Simulation summary

Calculations on an m-Hf0.5Zr0.5O2 (001) slab in vacuum (P21/c, 6 cation layers) (Hf and Zr in alternate planes, 2×1 cell, bare, doped with 2 N for O and 1 O vacancy per 53 Å² cell, dopants in the second cation layer at the face with the lower vacuum level before doping) with one-shot HSE06 on r2SCAN+rVV10 orbitals and geometries (remark: not checked against measurements; the k-mesh can miss a band edge) yield an ionisation energy at the face with the higher vacuum level before doping of 8.08 eV, a surface ionization energy, face with the lower undoped-film vacuum level of 7.75 eV, an electron affinity at the face with the higher vacuum level before doping of 3.48 eV, an electron affinity at the face with the lower pre-doping vacuum level of 3.15 eV and a computed bandgap (counting any surface states) of 4.60 eV.
With r2SCAN+rVV10, we obtain for an isolated (10-10)-oriented La2O3 film with 5 cation layers, taken from the hexagonal P-3m1 structure (Miller indices referred to a 3.9 × 3.9 × 6.1 Å cell, clean surface) (remark: not checked against measurements; the k-mesh can miss a band edge) an ionisation energy I measured to the upper of the slab's two vacuum levels of 4.96 eV, an ionization energy (IE) on the side with the lower vacuum energy of 4.93 eV, a χ (face with higher E_vac) of 1.67 eV, a depth of the conduction band minimum below the lower of the two surface vacuum levels of 1.64 eV and a computed bandgap (counting any surface states) of 3.29 eV.
With one-shot HSE06 on r2SCAN+rVV10 orbitals and geometries, we obtain for an unsupported 6-cation-layer HfO2 (100) slab cleaved from the cubic Fm-3m phase (1 H2O(ads) per side per cell, cell area 25 Å²) (remark: not checked against measurements; the film left that phase as it relaxed, and what it became depends on the search; sensitive to the arrangement of H; the k-mesh can miss a band edge) an ionization energy averaged over both surfaces of 7.54 eV, an average electron affinity (EA) of the top and bottom surfaces of 1.59 eV and a computed bandgap (counting any surface states) of 5.95 eV.
With one-shot HSE06 on r2SCAN+rVV10 orbitals and geometries, we obtain for a slab model of the orthorhombic Pbcn ZrO2 (111) surface (free-standing, 5 cation layers) (1 adsorbed HF per face per 48 Å² surface unit cell, indices based on a 5.0 × 5.6 × 5.2 Å unit cell) (remark: not checked against measurements; the Pbcn crystal isn't quite a minimum; it may have no barrier to the lower form; sensitive to the arrangement of H; only metastable; the k-mesh can miss a band edge) an ionisation energy I measured to the upper of the slab's two vacuum levels of 8.13 eV, an ionization energy (IE) on the side with the lower vacuum energy of 7.58 eV, a χ (face with higher E_vac) of 2.60 eV and a depth of the conduction band minimum below the lower of the two surface vacuum levels of 2.04 eV.